Computed values

Within DFT-r2SCAN, SrNaP [P-62m] is found to have a net magnetization of 0.0 Bohr magnetons per atom.
Within r2SCAN+U, RbFe(SeO3)(SeO4) [R-3m] is found to have a net magnetization of 0.0 Bohr magnetons per atom.
Within r2SCAN+rVV10, BiCdO2I [P4/nmm] is found to have a net magnetization of 0.0 Bohr magnetons per atom.
Within DFT-PBE, AgBaSb [P63/mmc] is found to have a net magnetization of 0.0 Bohr magnetons per atom.
Within DFT-PBE, lead oxymolybdate (Pb2MoO5) [C2/m] is found to have a net magnetization of 0.0 Bohr magnetons per atom.
Within DFT-HSE06, Cs2Zn3Se4 [Ibam] is found to have a net magnetization of 0.0 Bohr magnetons per atom.
Within DFT-PBE, L21 InPt2Sc is found to have a net magnetization of 0.0 Bohr magnetons per atom.
BaMg(CO3)2 [R-3c] was studied in DFT-PBE, where its net magnetization equals 0.0 Bohr magnetons per atom.
Pt3Co12Fe2La2 [R3m] was studied in DFT-r2SCAN, where its net magnetization equals 1.4 Bohr magnetons per atom.
Mn2FeGaC [P4/mmm] was studied in DFT-PBE, where its net magnetization equals 0.7 Bohr magnetons per atom.
Sc3As2 [P4/mbm] was studied in DFT-r2SCAN (remark: the magnetic order is undecided), where its net magnetization equals 0.2 Bohr magnetons per atom.
Within DFT-PBE, CaUIr2 [R-3m] is found to have a net magnetization of 0.1 Bohr magnetons per atom.
Within DFT-r2SCAN, Sm4N2S3 [C2/m] (remark: 4f moments left out) is found to have a net magnetization of 0.0 Bohr magnetons per atom.
gadolinium tritelluride (GdTe3) [Cmcm] was studied in DFT-r2SCAN, where its net magnetization equals 0.0 Bohr magnetons per atom.
Within DFT-r2SCAN, AuAg2CsTe2 [C2/c] is found to have a net magnetization of 0.0 Bohr magnetons per atom.
GaMgSe2Br [P63mc] was studied in r2SCAN+rVV10, where its net magnetization equals 0.0 Bohr magnetons per atom.
indium(III) arsenide (InAs) [I-4m2] was studied in DFT-PBE, where its net magnetization equals 0.0 Bohr magnetons per atom.
Within DFT-r2SCAN, Rh3LaGe2 [Imma] is found to have a net magnetization of 0.0 Bohr magnetons per atom.
CdPd2Sc [Fm-3m] was studied in DFT-r2SCAN, where its net magnetization equals 0.0 Bohr magnetons per atom.
Within DFT-PBE, Mn3B4 [Immm] is found to have a net magnetization of 0.3 Bohr magnetons per atom.
Tl2HfCl6 [Fm-3m] was studied in HSEsol, where its net magnetization equals 0.0 Bohr magnetons per atom.
Within DFT-r2SCAN, Mn2ReTi5 [I4/mmm] is found to have a net magnetization of 0.1 Bohr magnetons per atom.
eta-Hf3N2 [R-3m] was studied in DFT-r2SCAN, where its net magnetization equals 0.0 Bohr magnetons per atom.
Co5InGa4 [R-3m] was studied in DFT-r2SCAN, where its net magnetization equals 0.2 Bohr magnetons per atom.
Within r2SCAN+rVV10, Au2CaF12 [P-4m2] is found to have a net magnetization of 0.0 Bohr magnetons per atom.
AgTlF2 [Fm-3m] was studied in DFT-HSE06, where its net magnetization equals 0.0 Bohr magnetons per atom.
PbSmRb [Pnma] was studied in DFT-r2SCAN (remark: 4f moments left out), where its net magnetization equals 0.0 Bohr magnetons per atom.
Fe4HfSc [P63mc] was studied in DFT-r2SCAN, where its net magnetization equals 1.2 Bohr magnetons per atom.
Within r2SCAN+U, Cr3Fe2O8 [C2/m] is found to have a net magnetization of 0.2 Bohr magnetons per atom.
Co10YLa [P6/mmm] was studied in DFT-r2SCAN, where its net magnetization equals 1.3 Bohr magnetons per atom.
LiLuMo2O8 [I-4m2] was studied in r2SCANh, where its net magnetization equals 0.0 Bohr magnetons per atom.
NiHf2P [P21/m] was studied in DFT-r2SCAN, where its net magnetization equals 0.0 Bohr magnetons per atom.